Simulation summary

With PBEsol on HSE06 geometries, we obtain for mercury incorporated on the germanium sublattice (HgGe) in rutile GeO2 (charge +1, spin 1/2, about D2h symmetry, nucleus: Ge with 6 O at 1.84 to 1.92 Å, 2.96 Å from the atom with the most spin, mean of 2 alike) a quadrupole coupling eQVzz/h of ⁷³Ge of -19.7 MHz and a net spin on the atom (in its Voronoi cell) of 0.000 electrons.